| Crystal | Method | Remark | Result |
|---|---|---|---|
| gas-phase reaction GeH3(NEt2) → GeH3(NHEt) + C2H4 | CCSD(T)//PBE0-D3(BJ) | not checked against measurements | ΔH(298 K) of reaction 69.9 kJ mol⁻¹ |
| the gas-phase reaction BBr3 + HF → BFBr2 + HBr | CCSD(T)//PBE0-D3(BJ) | - | ΔH(298 K) of reaction -64.3 kJ mol⁻¹ |
| the gas-phase reaction WI3 → WI2 + I | ωB97M(2)//PBE0-D3(BJ) | not checked against measurements | enthalpy change for the reaction at 298 K 299.6 kJ mol⁻¹ |
| gas-phase reaction (CH3)3CNH2 → CH3C(CH2)CH3 + NH3 | r²SCAN+rVV10//PBE0-D3(BJ) | not checked against measurements | enthalpy change for the reaction at 298 K 64.1 kJ mol⁻¹ |